Relaxed structures from a DFT study of these cases:
- the reaction Mg* + F* + H(Me2amd)(g) → Mg(Me2amd)* + HF(g) (Me2amd = N,N'-dimethylacetamidinate) at a top Mg atom (originally bonded to 5 F) on MgF2(110)
- the reaction Mg(Me2amd)* + F* → Mg vacancy + MgF(Me2amd)(g) (Me2amd = N,N'-dimethylacetamidinate) at a top Mg atom (originally bonded to 5 F) on MgF2(110)
- the reaction Mg* + 2 F* → Mg vacancy + MgF2(g) at a top Mg atom (originally bonded to 5 F) on MgF2(110)
- the reaction Mg* + 2 F* + H(Me2amd)(g) → Mg vacancy + MgF(Me2amd)(g) + HF(g) (Me2amd = N,N'-dimethylacetamidinate) at a top Mg atom (originally bonded to 5 F) on MgF2(110)
- the vacancy left by removing a top Mg atom (originally bonded to 5 F) and 2 F on MgF2(110)
- the etch reaction MgF2(s) + H(Me2amd)(g) → MgF(Me2amd)(g) + HF(g) (Me2amd = N,N'-dimethylacetamidinate) of bulk MgF2 (P42/mnm)
- a top Mg atom (originally bonded to 5 F) carrying 1 Me2amd (the surface has 1 F fewer; Me2amd = N,N'-dimethylacetamidinate) on MgF2(110)

They can include metastable forms and reference structures, such as a clean host or a free molecule. Learned potentials proposed many of the starting structures, and made any amorphous part.

A slab (C4F95H9Mg48N2), relaxed in r2SCAN+rVV10 with the first 40 atoms held:
158
Lattice="13.0206 0 0 6.5103 12.1487 0 0 0 30" pbc="T T F"
F 0.002 -0.001 6
F 6.512 -0.001 6
F 6.512 3.036 6
F 13.023 3.036 6
F 6.512 6.074 6
F 13.022 6.073 6
F 6.512 9.111 6
F 13.022 9.111 6
Mg 6.51 1.518 7.135
Mg 13.02 1.518 7.135
Mg 6.51 4.555 7.135
Mg 13.02 4.555 7.135
Mg 6.51 7.592 7.135
Mg 13.02 7.592 7.135
Mg 6.51 10.629 7.135
Mg 13.02 10.629 7.135
F 2.028 1.517 7.167
F 4.482 1.518 7.162
F 8.538 1.517 7.167
F 10.992 1.518 7.162
F 4.481 4.555 7.162
F 8.538 4.554 7.167
F 10.992 4.554 7.162
F 15.048 4.555 7.167
F 4.481 7.592 7.163
F 8.538 7.591 7.167
F 10.992 7.591 7.162
F 15.048 7.592 7.167
F 8.538 10.629 7.167
F 10.992 10.629 7.162
F 15.048 10.629 7.167
F 17.503 10.629 7.162
Mg 3.255 -0.001 7.346
Mg 9.765 -0.001 7.346
Mg 3.255 3.036 7.346
Mg 9.765 3.036 7.346
Mg 3.255 6.074 7.346
Mg 9.765 6.073 7.346
Mg 9.765 9.11 7.346
Mg 16.275 9.111 7.346
F 13.012 3.036 8.55
F 13.014 6.075 8.549
F 6.5 9.108 8.549
F 13.01 9.114 8.55
F 19.525 12.147 8.549
F 6.508 0.003 8.557
F 6.505 3.037 8.564
F 6.509 6.07 8.554
F 3.272 0.013 9.259
F 3.278 3.036 9.273
F 9.771 3.037 9.254
F 3.274 6.057 9.258
F 9.77 6.075 9.257
F 9.78 9.107 9.255
F 16.291 9.115 9.253
F 16.28 12.147 9.256
F 1.299 1.519 10.524
F 7.815 1.523 10.54
Mg 9.772 1.516 10.521
F 11.726 1.515 10.539
Mg 13.028 3.037 10.532
F 7.816 4.549 10.54
Mg 9.773 4.558 10.52
F 11.727 4.56 10.539
F 14.321 4.552 10.524
Mg 6.523 6.077 10.535
Mg 13.034 6.075 10.53
F 5.217 7.589 10.55
F 7.817 7.599 10.513
Mg 9.77 7.593 10.53
F 11.725 7.589 10.547
F 14.318 7.603 10.505
Mg 16.276 7.594 10.509
Mg 6.512 9.11 10.533
Mg 13.021 9.112 10.533
F 7.808 10.62 10.508
Mg 9.765 10.627 10.513
F 11.726 10.631 10.55
F 14.326 10.624 10.517
Mg 16.28 10.628 10.527
F 18.236 10.631 10.544
Mg 6.521 12.147 10.53
Mg 13.03 12.145 10.543
Mg 3.26 1.527 10.573
F 5.225 1.518 10.585
Mg 6.516 3.035 10.558
Mg 3.261 4.542 10.573
F 5.228 4.556 10.586
F 9.777 3.039 11.789
F 9.754 6.072 11.804
F 16.222 6.111 11.779
F 9.761 9.109 11.804
F 16.273 9.111 11.799
F 9.715 12.111 11.785
F 16.273 12.147 11.798
F 3.233 3.034 11.852
F 13.016 3.036 12.518
F 6.614 6.113 12.52
F 13.049 6.078 12.517
F 6.535 9.114 12.523
F 13.043 9.107 12.522
F 6.534 12.144 12.517
F 13.103 12.116 12.527
F 6.588 3.038 12.596
F 4.556 1.415 13.643
F 4.565 4.657 13.611
Mg 9.813 3.038 13.682
Mg 3.254 6.074 13.68
Mg 9.769 6.075 13.71
Mg 9.788 9.113 13.713
Mg 16.297 9.106 13.709
Mg 9.76 12.145 13.69
Mg 16.275 12.143 13.702
Mg 3.378 3.032 13.844
F 2.055 1.51 13.917
Mg 6.485 1.506 13.94
F 8.532 1.531 13.871
F 10.997 1.504 13.898
Mg 13.056 1.516 13.919
F 8.539 4.534 13.923
Mg 6.5 4.587 13.9
F 11.004 4.568 13.887
Mg 13.061 4.555 13.921
F 15.081 4.562 13.914
F 4.501 7.588 13.886
Mg 6.527 7.602 13.935
F 8.559 7.598 13.947
F 11.008 7.586 13.886
Mg 13.036 7.59 13.933
F 15.063 7.602 13.924
Mg 6.523 10.632 13.934
F 8.549 10.615 13.924
F 11.008 10.632 13.898
Mg 13.037 10.627 13.936
F 15.068 10.62 13.935
F 17.516 10.633 13.883
F 0.003 0.004 15.071
F 6.549 0 15.094
F 12.979 3.035 15.064
F 6.526 6.074 15.088
F 13.026 6.068 15.072
F 6.497 9.115 15.08
F 13.011 9.109 15.077
N 6.299 3.071 15.52
H 8.362 2.697 15.686
N 3.977 3.105 15.827
H 1.922 2.944 16.196
C 7.553 3.091 16.295
C 5.189 3.227 16.312
H 7.841 4.097 16.619
C 2.831 3.213 16.733
H 2.682 4.232 17.11
H 7.515 2.441 17.172
H 2.913 2.542 17.593
C 5.385 3.566 17.77
H 6.171 4.31 17.889
H 4.477 3.957 18.214
H 5.683 2.683 18.34

A slab (C4F95H9Mg48N2), relaxed in r2SCAN+rVV10 with the first 40 atoms held:
158
Lattice="13.0206 0 0 6.5103 12.1487 0 0 0 30" pbc="T T F"
F 0.002 -0.001 6
F 6.512 -0.001 6
F 6.512 3.036 6
F 13.023 3.036 6
F 6.512 6.074 6
F 13.022 6.073 6
F 6.512 9.111 6
F 13.022 9.111 6
Mg 6.51 1.518 7.135
Mg 13.02 1.518 7.135
Mg 6.51 4.555 7.135
Mg 13.02 4.555 7.135
Mg 6.51 7.592 7.135
Mg 13.02 7.592 7.135
Mg 6.51 10.629 7.135
Mg 13.02 10.629 7.135
F 2.028 1.517 7.167
F 4.482 1.518 7.162
F 8.538 1.517 7.167
F 10.992 1.518 7.162
F 4.481 4.555 7.162
F 8.538 4.554 7.167
F 10.992 4.554 7.162
F 15.048 4.555 7.167
F 4.481 7.592 7.163
F 8.538 7.591 7.167
F 10.992 7.591 7.162
F 15.048 7.592 7.167
F 8.538 10.629 7.167
F 10.992 10.629 7.162
F 15.048 10.629 7.167
F 17.503 10.629 7.162
Mg 3.255 -0.001 7.346
Mg 9.765 -0.001 7.346
Mg 3.255 3.036 7.346
Mg 9.765 3.036 7.346
Mg 3.255 6.074 7.346
Mg 9.765 6.073 7.346
Mg 9.765 9.11 7.346
Mg 16.275 9.111 7.346
F 13.012 3.037 8.549
F 13.014 6.075 8.548
F 6.5 9.108 8.549
F 13.009 9.114 8.55
F 19.525 12.147 8.548
F 6.508 0.003 8.556
F 6.505 3.036 8.565
F 6.508 6.07 8.556
F 3.274 0.014 9.258
F 3.278 3.036 9.273
F 9.771 3.036 9.253
F 3.274 6.058 9.258
F 9.77 6.075 9.256
F 9.78 9.107 9.254
F 16.291 9.114 9.254
F 16.28 12.146 9.256
F 1.3 1.52 10.523
F 7.815 1.524 10.541
Mg 9.772 1.514 10.519
F 11.726 1.514 10.538
Mg 13.028 3.037 10.53
F 7.815 4.549 10.541
Mg 9.772 4.558 10.519
F 11.726 4.559 10.538
F 14.32 4.553 10.523
Mg 6.522 6.077 10.54
Mg 13.033 6.075 10.529
F 7.816 7.598 10.516
Mg 9.77 7.593 10.529
F 11.725 7.59 10.545
F 14.319 7.602 10.506
Mg 16.276 7.594 10.512
Mg 6.512 9.109 10.533
Mg 13.022 9.112 10.533
F 7.808 10.619 10.506
Mg 9.766 10.628 10.512
F 14.326 10.623 10.516
Mg 16.281 10.628 10.528
F 18.236 10.631 10.545
Mg 6.522 12.147 10.529
Mg 13.032 12.145 10.54
Mg 3.261 1.529 10.574
F 5.227 1.518 10.587
Mg 6.516 3.036 10.561
Mg 3.26 4.544 10.573
F 5.227 4.555 10.587
F 5.216 7.59 10.55
F 11.727 10.632 10.55
F 9.759 -0.001 11.8
F 9.776 3.036 11.785
F 9.757 6.073 11.801
F 16.224 6.11 11.783
F 9.762 9.11 11.802
F 16.272 9.112 11.801
F 9.714 12.111 11.782
F 3.235 3.037 11.853
F 13.017 3.036 12.515
F 6.604 6.108 12.525
F 13.048 6.079 12.516
F 6.534 9.114 12.523
F 13.044 9.108 12.523
F 6.537 12.143 12.516
F 13.113 12.113 12.526
F 6.588 3.036 12.602
F 4.561 1.414 13.632
F 4.561 4.658 13.632
Mg 9.817 3.036 13.675
Mg 9.765 6.076 13.707
Mg 16.272 6.075 13.686
Mg 9.787 9.114 13.711
Mg 16.297 9.107 13.711
Mg 9.762 12.146 13.685
Mg 16.276 12.144 13.706
Mg 3.379 3.037 13.845
F 2.057 1.51 13.913
Mg 6.493 1.496 13.925
F 8.537 1.534 13.896
F 11.002 1.503 13.886
Mg 13.058 1.516 13.916
F 8.537 4.537 13.902
Mg 6.493 4.577 13.925
F 11.002 4.57 13.885
Mg 13.058 4.556 13.916
F 15.078 4.562 13.915
F 4.499 7.589 13.892
Mg 6.526 7.598 13.937
F 8.558 7.6 13.942
F 11.006 7.587 13.884
Mg 13.034 7.589 13.934
F 15.061 7.604 13.924
Mg 6.524 10.632 13.934
F 8.55 10.617 13.924
F 11.009 10.632 13.892
Mg 13.037 10.623 13.937
F 15.068 10.621 13.941
F 17.517 10.634 13.884
F 0.003 0.005 15.07
F 12.974 3.036 15.06
F 6.537 6.075 15.094
F 13.023 6.067 15.071
F 6.499 9.114 15.079
F 13.008 9.107 15.079
F 13.047 12.146 15.094
N 6.294 3.037 15.53
H 8.393 3 15.629
N 3.97 3.036 15.831
H 1.898 3.02 16.144
C 5.181 3.036 16.335
C 7.546 3.043 16.305
C 2.815 3.025 16.731
H 7.674 3.953 16.899
H 7.644 2.176 16.964
H 2.788 2.136 17.371
H 2.775 3.909 17.376
C 5.381 3.032 17.829
H 5.906 2.126 18.137
H 5.997 3.876 18.139
H 4.445 3.079 18.37

A slab (C4F95H9Mg48N2), relaxed in r2SCAN+rVV10 with the first 40 atoms held:
158
Lattice="13.0206 0 0 6.5103 12.1487 0 0 0 30" pbc="T T F"
F 0.002 -0.001 6
F 6.512 -0.001 6
F 6.512 3.036 6
F 13.023 3.036 6
F 6.512 6.074 6
F 13.022 6.073 6
F 6.512 9.111 6
F 13.022 9.111 6
Mg 6.51 1.518 7.135
Mg 13.02 1.518 7.135
Mg 6.51 4.555 7.135
Mg 13.02 4.555 7.135
Mg 6.51 7.592 7.135
Mg 13.02 7.592 7.135
Mg 6.51 10.629 7.135
Mg 13.02 10.629 7.135
F 2.028 1.517 7.167
F 4.482 1.518 7.162
F 8.538 1.517 7.167
F 10.992 1.518 7.162
F 4.481 4.555 7.162
F 8.538 4.554 7.167
F 10.992 4.554 7.162
F 15.048 4.555 7.167
F 4.481 7.592 7.163
F 8.538 7.591 7.167
F 10.992 7.591 7.162
F 15.048 7.592 7.167
F 8.538 10.629 7.167
F 10.992 10.629 7.162
F 15.048 10.629 7.167
F 17.503 10.629 7.162
Mg 3.255 -0.001 7.346
Mg 9.765 -0.001 7.346
Mg 3.255 3.036 7.346
Mg 9.765 3.036 7.346
Mg 3.255 6.074 7.346
Mg 9.765 6.073 7.346
Mg 9.765 9.11 7.346
Mg 16.275 9.111 7.346
F 6.511 3.034 8.547
F 13.014 3.021 8.531
F 6.509 6.074 8.544
F 13.018 6.08 8.544
F 6.505 9.124 8.531
F 13.018 9.112 8.546
F 13.022 12.146 8.546
F 19.525 12.146 8.557
F 3.227 0.017 9.283
F 3.24 3.01 9.282
F 9.789 3.031 9.26
F 3.258 6.061 9.257
F 9.766 6.076 9.254
F 9.75 9.13 9.26
F 16.301 9.114 9.258
F 16.313 12.146 9.26
F 7.825 1.513 10.504
Mg 9.769 1.52 10.531
Mg 6.512 3.029 10.531
Mg 13.024 3.073 10.472
F 5.218 4.548 10.537
F 7.82 4.55 10.509
Mg 9.767 4.558 10.531
F 11.716 4.581 10.479
F 14.312 4.58 10.5
Mg 6.511 6.055 10.53
Mg 13.021 6.093 10.53
F 5.212 7.576 10.495
F 7.809 7.576 10.493
Mg 9.766 7.594 10.52
F 11.72 7.605 10.524
F 14.323 7.606 10.52
Mg 16.276 7.585 10.521
Mg 6.509 9.076 10.473
Mg 13.022 9.118 10.528
F 11.727 10.629 10.537
F 14.334 10.624 10.504
Mg 16.279 10.625 10.528
Mg 6.516 12.146 10.52
Mg 13.024 12.147 10.528
F 1.266 1.518 10.607
F 5.221 1.511 10.554
F 11.736 1.511 10.578
Mg 3.255 4.539 10.564
F 7.779 10.62 10.586
Mg 9.765 10.645 10.564
F 18.247 10.628 10.578
Mg 3.258 1.521 10.664
F 9.797 3.033 11.817
F 9.765 6.077 11.806
F 16.274 6.101 11.796
F 9.733 9.086 11.798
F 16.307 9.115 11.816
F 16.292 12.142 11.805
F 3.214 3.086 11.862
F 9.729 12.095 11.854
F 12.922 3.186 12.426
F 6.476 8.979 12.446
F 6.62 3.051 12.497
F 6.542 6.069 12.519
F 12.998 6.11 12.52
F 13.058 9.108 12.51
F 13.144 12.119 12.495
F 19.445 12.123 12.66
F 4.553 1.517 13.541
F 1.906 1.495 13.619
Mg 13.027 1.704 13.636
Mg 9.771 3.048 13.732
Mg 3.257 6.041 13.705
Mg 9.765 6.09 13.719
Mg 9.766 9.137 13.708
Mg 16.282 9.09 13.729
Mg 6.517 10.446 13.675
Mg 16.239 12.143 13.706
F 4.509 4.58 13.825
F 8.456 10.615 13.842
F 11.005 10.6 13.803
Mg 3.278 0.055 13.885
Mg 6.487 1.515 13.889
F 8.571 1.528 13.92
F 11.042 1.467 13.928
Mg 3.258 2.982 13.912
Mg 6.502 4.524 13.924
F 8.55 4.567 13.914
F 10.995 4.569 13.928
Mg 13.03 4.619 13.947
F 15.013 4.582 13.859
F 4.492 7.582 13.924
F 8.53 7.609 13.926
F 10.988 7.608 13.901
Mg 13.021 7.618 13.935
F 15.056 7.583 13.911
Mg 13.008 10.637 13.91
F 15.081 10.605 13.926
F 17.554 10.661 13.948
Mg 6.511 7.521 13.953
F 6.535 0.005 15.043
F 12.972 3 14.984
F 6.485 9.133 15.013
F 6.534 3.01 15.058
F 6.526 6.031 15.097
F 13.001 6.113 15.096
F 13.029 9.134 15.071
N 3.311 0.313 15.917
N 3.365 2.631 15.934
H 3.014 4.669 16.198
H 9.49 10.415 16.16
C 3.56 1.467 16.545
C 3.536 3.852 16.709
H 11.076 10.936 16.748
C 10.021 11.23 16.668
H 4.587 4.147 16.818
H 3.082 3.801 17.702
H 9.598 11.26 17.677
C 4.084 1.432 17.962
H 4.781 0.606 18.086
H 4.602 2.35 18.221
H 3.273 1.287 18.682

A molecule (C4FH9MgN2), relaxed in r2SCAN+rVV10:
17
C4FH9MgN2
Mg 1.485 1.839 0.144
F 2.591 3.206 0.25
N 0.241 0.606 1.155
C -0.37 0.201 2.398
C -0.021 -0.023 0.008
C -0.956 -1.188 -0.111
N 0.621 0.465 -1.057
C 0.428 -0.121 -2.361
H -0.013 0.853 3.193
H -1.464 0.281 2.381
H -0.115 -0.827 2.683
H -0.424 -2.052 -0.513
H -1.753 -0.955 -0.819
H -1.401 -1.462 0.841
H -0.614 -0.067 -2.702
H 1.034 0.419 -3.086
H 0.731 -1.175 -2.402
